tetragonal PdPt2Si2 (P4/mbm, #127) / PET-OMat-S (machine-learned potential) / bulk modulus 185 GPa
orthorhombic V3C2 (Cmcm, #63) / PET-OMat-S (machine-learned potential) / bulk modulus 270 GPa
monoclinic CrMo2C2 (C2/m, #12) / MACE-MPA-0 (machine-learned potential) / bulk modulus 220 GPa
orthorhombic Mg2TiSiN4 (Pmn2_1, #31) / PET-OMat-S+D3(BJ) (machine-learned potential) / bulk modulus 159 GPa
Ti3NbCo2 (P4/mmm) / MACE-MPA-0 (machine-learned potential) / bulk modulus 156 GPa
orthorhombic HfVSn2O8 (Immm, #71) / vdW-DF2 / bulk modulus 177 GPa
Hf5Ti3Zn2 (Amm2) / PET-MAD-S 1.6 (machine-learned potential) / bulk modulus 96 GPa
orthorhombic RbNaCdSe2 (Cccm, #66) / PBEsol / bulk modulus 18 GPa
Ru2IrO6 (P-3m1) / SevenNet-l3i5 (machine-learned potential) / bulk modulus 273 GPa
tetragonal V5MoFe2 (I4/mmm, #139) / MACE-MPA-0 (machine-learned potential) / bulk modulus 222 GPa
YSc2InC (P4/mmm) / PET-OMAD-S (machine-learned potential) / bulk modulus 92 GPa
triclinic HgTeCl (P-1, #2) / PET-OMAD-S+D3(BJ) (machine-learned potential) / bulk modulus 32 GPa